Compound  Symmetry  System  Theory  Remark  Transverse ordinary magnetoresistance Δρ/ρ_0 (three-axis mean, B × mean free path = 100 T·nm) [%]  Transverse ordinary magnetoresistance Δρ/ρ_0 (three-axis mean, B × mean free path = 1000 T·nm) [%]  Orbital contribution to the longitudinal magnetoresistance at Bλ = 100 T nm, averaged over x, y and z [%]  Orbital contribution to the longitudinal magnetoresistance at Bλ = 1000 T nm, averaged over x, y and z [%]
Pt3Ta  #59  relaxed using the r2SCAN functional, a the shortest axis and b the longest  PBEsol + Boltzmann transport with a constant mean free path  not checked against measurements  1.3  38  0.58  13
Nb7Ru6B8  P6/m  r2SCAN structure  PBEsol + Boltzmann transport with a constant mean free path  not checked against measurements  3.6  96  1.7  32
ZrNiH  Cmcm  r2SCAN structure, axes a < c < b  PBEsol + Boltzmann transport with a constant mean free path  not checked against measurements  1.3  31  0.94  17
PdHf2  #227  r²SCAN geometry  r²SCAN + Boltzmann transport with a constant mean free path  not checked against measurements; it has a gap, or nearly one, in some functional, so may be no metal  2.6  59  1.2  13
YNi2Al3  P6/mmm  r2SCAN structure  HSE06 + Boltzmann transport with a constant mean free path  not checked against measurements  5.7  96  2.5  28
Cu2HfIn  Fm-3m  r2SCAN structure  HSE06 + Boltzmann transport with a constant mean free path  not checked against measurements  0.21  11  0.28  14
MnP-type ZrTe  -  crystal structure from r²SCAN, cell edges b, c, a in order of increasing length  HSE06 + Boltzmann transport with a constant mean free path  not checked against measurements  2.1  88  1.1  29
NiHf5Sb3  #193  r²SCAN geometry  PBEsol + Boltzmann transport with a constant mean free path  not checked against measurements  3.7  94  1.8  26